CH3N(C)CH adsorbed on Ru(0001)
functional: r2SCAN+rVV10//rev-vdW-DF2
remark: the same calculation in rev-vdW-DF2 missed its lab check
formation energy referenced to gas-phase CH4, NH3 and H2: 3.38 eV

interstitial N2 in amorphous In-Ga-O (In:Ga = 3:1), at a site beside a void where it rests at charge 0 as an N2 molecule, with N bonded to no metal, and N bonded to no metal, Fermi level at the conduction band minimum, against N2 gas
functional: DD-PBE0
remark: a learned potential made the glass; not checked against measurements; without dispersion; one site in one model
ΔEf (charge 0): 1.51 eV

CH3CH(CH3)NH on Al/Ni-terminated NiAl(110)
functional: RPBE//rev-vdW-DF2
remark: the same calculation in rev-vdW-DF2 missed its lab check
formation energy referenced to gas-phase CH4, NH3 and H2: 2.74 eV

SiHOCH(CH3)2/C49-TiSi2(021) (Si-terminated, a < c < b)
functional: RPBE//rev-vdW-DF2
remark: the same calculation in rev-vdW-DF2 missed its lab check; the surface itself rearranges
ΔE_form (ref. CH4(g), H2O(g), SiH4(g), H2(g)): 2.37 eV

interstitial O2 in amorphous In-Ga-O (In:Ga = 1:1), at a site beside a void where it rests at charge 0 as a triplet O2 molecule, with O bonded to no metal, and O bonded to no metal, Fermi level at the conduction band minimum, against O2 gas
functional: r2SCAN meta-GGA
remark: a learned potential made the glass; not checked against measurements, and a related check on crystals missed; without dispersion; one site in one model
ΔEf (charge 0): 0.42 eV
ΔEf (charge -1): 0.01 eV
ΔEf (charge -2): -0.24 eV

Al2Cu (space group I4/mcm, no. 140), neutral Al monovacancy
functional: RPBE on r2SCAN geometries
remark: not checked against measurements
formation energy referenced to bulk Al: 1.30 eV

CHCN adsorbed on the Ni (111) facet
functional: RPBE//rev-vdW-DF2
remark: the same calculation in rev-vdW-DF2 missed its lab check
formation energy referenced to gas-phase CH4, NH3 and H2: 4.49 eV

HfI/HfSi(210) adsorption system (Si-terminated surface, crystal axes chosen so that b < c < a)
functional: rev-vdW-DF2
remark: this method missed its lab check
reaction energy of formation from solid hafnium, gaseous HI and gaseous H2: -1.33 eV